{"formula": "TaNbC", "sg": "Pm", "xc": "WC", "remark": "doubtful: it includes the strain energy of another functional's geometry", "formation energy [eV/atom]": -0.62}
{"formula": "cubic BaFeO3", "sg": "Pm-3m", "case": "spins ferromagnetic", "xc": "DFT (r2SCAN)", "formation energy [eV/atom]": -2.22}
{"formula": "Al₂WMoN₄", "sg": "P3m1", "xc": "revPBE", "remark": "doubtful: it includes the strain energy of another functional's geometry", "formation energy [eV/atom]": -0.42}
{"formula": "SnTa₂S₆", "sg": "C2/m", "xc": "PBE+D3(BJ)", "formation energy [eV/atom]": -0.88}
{"formula": "MnHgTe₂", "sg": "R3m", "xc": "DFT (PBE)", "remark": "not the ground state", "formation energy [eV/atom]": -0.12}
{"formula": "ilmenite-type NbNaO₃", "sg": "R3̄", "xc": "DFT (PBE)", "remark": "doubtful: it includes the strain energy of another functional's geometry", "formation energy [eV/atom]": -2.55, "experimental value": "NbNaO3 (orthorhombic, Pbcm): formation enthalpy = -2.668 eV/atom (298 K)"}
{"formula": "YNiPdAl3", "sg": "P63/mmc", "xc": "LAK", "remark": "doubtful: it includes the strain energy of another functional's geometry", "formation energy [eV/atom]": -0.71}
{"formula": "NaGaTe2", "sg": "I4/mcm", "xc": "DFT (PBEsol)", "formation energy [eV/atom]": -0.56}
{"formula": "L10 TiGa", "sg": "P4/mmm", "xc": "DFT (LDA)", "formation energy [eV/atom]": -0.56}
{"formula": "PbZrCa₂O₆", "sg": "P4/mmm", "xc": "MACE-MPA-0 (machine-learned potential)", "formation energy [eV/atom]": -2.41}
{"formula": "Ga₈CoLu₂", "sg": "P4/mmm", "xc": "DFT (PBE)", "formation energy [eV/atom]": -0.45}
{"formula": "SnGe", "sg": "P63/mmc", "xc": "DFT (LDA)", "remark": "doubtful: it includes the strain energy of another functional's geometry", "formation energy [eV/atom]": 0.16}
{"formula": "Re₂AuLiO₈", "sg": "I4̄", "xc": "DFT (r2SCAN)", "formation energy [eV/atom]": -1.51}
{"formula": "AlKF₄", "sg": "I4̄m2", "xc": "revPBE", "formation energy [eV/atom]": -3.15}
{"formula": "GaIn₃P₃As", "sg": "Pmm2", "xc": "DFT (PBEsol)", "formation energy [eV/atom]": -0.23}
{"formula": "Ca2Co2SiO7", "sg": "P-421m", "xc": "PBE+U", "formation energy [eV/atom]": -2.53}
{"formula": "Sn₅Si₃", "sg": "P3m1", "xc": "PET-OMAD-S (machine-learned potential)", "formation energy [eV/atom]": 0.15}
{"formula": "Lu2GaScS6", "sg": "P-6m2", "xc": "DFT (PBEsol)", "remark": "doubtful: it includes the strain energy of another functional's geometry", "formation energy [eV/atom]": -1.55}
{"formula": "NbRb₃Se₄", "sg": "I4̄2m", "xc": "DFT (PBE)", "formation energy [eV/atom]": -1.06}
{"formula": "Tm3Fe3Bi4", "sg": "Fdd2", "xc": "DFT (PBE)", "formation energy [eV/atom]": -0.15}
{"formula": "GaNaSe₂", "sg": "P6̄m2", "xc": "PBE+D3(BJ)", "formation energy [eV/atom]": -0.25}
{"formula": "ZrTiH2", "sg": "Pmmm", "xc": "PET-OMAD-S (machine-learned potential)", "formation energy [eV/atom]": -0.43}
{"formula": "Y2O2Se", "sg": "I4/mmm", "xc": "DFT (PBEsol)", "formation energy [eV/atom]": -3.16}
{"formula": "CrZr₂B₂", "sg": "P4/mbm", "case": "ferromagnetically ordered", "xc": "DFT (PBE)", "formation energy [eV/atom]": -0.50}